Calculated properties

gas-phase dissociative electron attachment e⁻ + Ru(EtCp)Et(CO) → Ru(EtCp)(CO) + C2H5⁻ | r2SCAN-D4//ωB97X-D3(BJ) (remark: not checked against measurements) | thermochemical threshold energy at 0 K 3.26 eV
the gas-phase dissociative electron attachment e⁻ + AlMe2(nPr) → AlMe2⁻ + nPr | ωB97M-V//ωB97X-D3(BJ) (remark: not checked against measurements) | thermochemical threshold energy at 0 K 2.49 eV
Si2H5⁻ formation by electron attachment to gas-phase Si2H6 with loss of a neutral hydrogen atom | B2GP-PLYP-D3(BJ)//ωB97X-D3(BJ) (remark: not checked against measurements) | thermochemical threshold energy at 0 K 2.01 eV
gas-phase dissociative electron attachment e⁻ + SeH(OtBu) → Se(OtBu) + H⁻ | ωB97M-V//ωB97X-D3(BJ) (remark: not checked against measurements) | thermochemical threshold energy at 0 K 2.13 eV
the gas-phase ion-pair formation e⁻ + MoCl3(OiPr) → MoCl3⁻ + OiPr⁺ (rearranged) + e⁻ | r2SCAN-D4//ωB97X-D3(BJ) (remark: not checked against measurements) | thermochemical threshold energy at 0 K 6.87 eV
RuBr(CO)2⁻ formation by electron attachment to gas-phase RuBr2(CO)2 with loss of a neutral bromine atom | PBE0-D3(BJ)//ωB97X-D3(BJ) (remark: not checked against measurements) | thermochemical threshold energy at 0 K -0.17 eV
Ru(CO)2⁻ formation through loss of neutral C2H4 in DEA to gaseous Ru(C2H4)(CO)2 | B2GP-PLYP-D3(BJ)//ωB97X-D3(BJ) (remark: not checked against measurements) | thermochemical threshold energy at 0 K 0.27 eV
gas-phase dissociative electron attachment e⁻ + Ta(NtBu)F3 → Ta(NtBu)F2⁻ + F | PBE0-D3(BJ)//ωB97X-D3(BJ) (remark: not checked against measurements) | thermochemical threshold energy at 0 K 5.06 eV